With LDA, we obtain for Cu2 Ga1 S4 Sc1 (I-4, no. 82) an electron band mass of 0.74 m_0.